Compound; System; Functional; Remark; Result
bare TiN(100); "surface Ti atom (bonded to 5 N, and to O of the adsorbate; 0.2 Å above the adsorbate-free surface's top heavy atom) beside the adsorbed product of the step MeOH → OMe* + H* (MeOH dissociates at a bond to H), coverage 0.86 per nm²"; PBEsol ΔSCF on r2SCAN+rVV10 geometries; "its lab check passed, but had no case like this; the program warned about the relaxation's electronic state; the product may have lower forms"; ΔE_B(Ti 2p3/2) relative to the substrate line 0.74 eV
clean (110) surface of tungsten; "Ti atom (in Cl2Ti; bonded to 2 Cl, and to 4 W of the surface) of the adsorbed product of the step TiCl3* → TiCl2* + Cl* (earlier: TiCl4 dissociates at its bond to Cl), surface coverage 0.88 nm⁻²"; r2SCAN ΔSCF on r2SCAN+rVV10 geometries; "not checked against measurements; the product may have lower forms; less sure for a transition metal in a compound"; "E_B(Ti 2p3/2) + Φ(adsorbate-free surface) − E_B(Ti 2p3/2 of Ti bonded to 4 Cl in gas-phase TiCl4) -6.10 eV; titanium 2p3/2 chemical shift (initial-state part, relative to titanium bonded to 4 Cl in TiCl4 vapour, after adding the work function of the surface without adsorbates) -2.51 eV; final-state (FS) term of the Ti 2p3/2 CLS (ref. Ti bound to 4 Cl in TiCl4 gas, adsorbate-free surface WF added) -3.59 eV"
clean C54-TiSi2(001); "surface Ti atom (bonded to 7 Si, and to N of the adsorbate; 0.1 Å above the adsorbate-free surface's top heavy atom; one of 2 alike) beside intact adsorbed Zr(NMe2)4, surface coverage 0.64 nm⁻²"; r2SCAN ΔSCF on r2SCAN+rVV10 geometries; "its lab check passed, but had no case like this; the thin slab distorts; the surface is metastable, as it has a lower form; a bond of the surface opens"; "ΔE_B(Ti 2p3/2) relative to the substrate line 0.72 eV; Ti 2p3/2 CLS in the initial-state approximation, relative to the substrate peak 1.01 eV; final-state contribution to the Ti 2p3/2 core-level shift relative to the substrate peak -0.29 eV"
clean (101) face of TiO2 in the anatase structure; "surface Ti atom (bonded to H and 5 O; 0.7 Å below the adsorbate-free surface's top heavy atom) beside the adsorbed product of the step SiH3* → SiH2* + H* (earlier: SiH3(NiPr2) dissociates at its bond to NiPr2), surface coverage 0.86 nm⁻²"; HSE06 ΔSCF on r2SCAN+rVV10 geometries; "its lab check passed, but had no case like this; the product may have lower forms; less sure, as electrons probably drifted into a level that the hole pulls down; less sure for a transition metal in a compound"; ΔE_B(Ti 2p3/2) relative to the substrate line -0.91 eV